First-principles data

| formula | symmetry | case | functional | remark | result |
|---|---|---|---|---|---|
| hydroxylated rutile SnO2(110) (OH_t 4.7 nm⁻², OH_br 4.7 nm⁻²) | - | S atom (in SH; bonded to H, and to Sn of the surface; accepting 2 H bonds from O, donating an H bond to O) of the adsorbed product of the step OH* + H2S → SH* + H2O, coverage 0.78 per nm² | r2SCAN on r2SCAN+rVV10 geometries | the product may have lower forms | net Bader charge of the sulfur atom in the ground state -0.52 e; QTAIM charge of S in the presence of the core hole, including the hole's charge -0.33 e; number of electrons gained by the adsorbate on core-hole formation from Bader analysis, which overestimates the charge transfer 0.43 |
| amorphous In-Zn oxide (In:Zn = 1:3) | - | O atom (neighbours Zn at 1.89 Å (which has 3 O), Zn at 2.06 Å (4 O), Zn at 2.06 Å (4 O), In at 2.25 Å (5 O); 1.57 Å from the defect) at an O vacancy (charge +2; the missing O was bonded to 1 In and 3 Zn; nearest metals Zn at 2.1 Å, Zn at 2.1 Å, In at 2.5 Å, Zn at 2.8 Å and In at 3.3 Å) | r2SCAN with half a core hole | such values missed their lab check; a learned potential made the glass | O K-edge onset energy relative to that of the same atom in the defect-free cell 0.27 eV; E_centroid(with defect) − E_centroid(without defect) for the same atom's O K-edge absorption 0.11 eV |
| polar orthorhombic hafnia | Pca2_1 | Si_Hf-Mg_Hf, charge -3, C1 symmetry | PBEsol at r2SCAN's lattice | - | mean separation of the defect's silicon atom from 3 neighbouring oxygen atoms 1.701 angstrom |
| amorphous gallium-zinc oxide (1:5 Ga:Zn) | - | O atom (neighbours Zn at 1.90 Å (which has 3 O), Zn at 1.92 Å (3 O), Zn at 1.97 Å (4 O), Zn at 2.08 Å (4 O); 2.61 Å from the defect) at an O vacancy (charge +2; the missing O was bonded to 1 Ga and 3 Zn; nearest metals Zn at 2.3 Å, Zn at 2.4 Å, Ga at 2.7 Å, Zn at 2.7 Å and Zn at 3.2 Å), 1 eV broadening, energy scale calibrated to ZnO's measured peak | r2SCAN with half a core hole | not checked against measurements; a learned potential made the glass | X-ray absorption cross section at the single peak of the oxygen K edge 1.34 Mb |
| interfacial Sn at coincident Ru(0001)/low-quartz SiO2(0001) (O-terminated) | - | most stable site, one solute atom per 0.82 nm², matched at 13:4 surface cells, rotated by 13.9°, SiO2 strained by -0.9% and -0.9% | r²SCAN | an idealized interface, with no sites tried inside the SiO2 | closest Sn-Ru separation at the solute atom 2.71 angstrom; closest Sn-O separation at the solute atom 2.78 angstrom; closest Sn-Si separation at the solute atom 3.52 angstrom; QTAIM charge of the Sn solute 0.72 e; site volume of the Sn solute from Voronoi tessellation 16.3 Å^3 |
| amorphous indium-gallium oxide (3:1 In:Ga) | - | O atom (bonded to 4 In at 2.13 to 2.20 Å), defect-free, quenched sample 7 | r2SCAN with semicore states | such values missed their lab check; a learned potential made the glass; the sign means little, as η is near 1 | ¹⁷O QCC (C_Q) 1.15 MHz |
| diffusion of the Ti vacancy along the Σ11 (113)[1-10] symmetric tilt grain boundary in rock-salt TiN | - | - | PBEsol | not checked against measurements | migration energy along [33-2] 2.46 eV |
| MgSiO3 in the amorphous state | - | one Ne atom, at one cell's bottleneck, in a ring of 3 Mg, 3 Si and 6 O atoms, centred 1.6 Å from the nearest atom of the undisturbed glass, closest contact Ne to Mg 2.13 Å | transition-state theory on r2SCAN+rVV10 | not checked against measurements; a learned potential made the glass; uncertain by an order of magnitude or more; a real film may be far more permeable | log10 P at 25 °C for that cell (dilute-gas permeability P in mol/(m·s·Pa)) -46.7; log10 P at 200 °C for that cell (dilute-gas permeability P in mol/(m·s·Pa)) -34.7; log10 P at 400 °C for that cell (dilute-gas permeability P in mol/(m·s·Pa)) -28.6; log10 P at 900 °C for that cell (dilute-gas permeability P in mol/(m·s·Pa)) -22.4 |